| crystal | space group | system | method | mean distance to the nearest neighbour [Å] | distance between the film's outermost nuclei [Å] | shortest distance between two atoms [Å] |
|---|---|---|---|---|---|---|
| Cd4FeOSe4 | I-4 | (100) surface, 9.1 Å film | r2SCAN | 2.317 | 8.758 | 2.063 |
| intermetallic Pt2NiZn | No. 139 | (100)-oriented surface, film thickness 5.8 Å | r2SCAN | 2.604 | 4.123 | 2.572 |
| calcium cobalt palladium germanide CaCoPdGe2 | No. 119 | (100)-oriented surface, film thickness 4.1 Å | PBEsol | 2.455 | 2.863 | 2.326 |
| intermetallic Mn2AgAl3 | No. 123 | (101)-oriented surface, film thickness 10.7 Å | r2SCAN | 2.657 | 9.908 | 2.612 |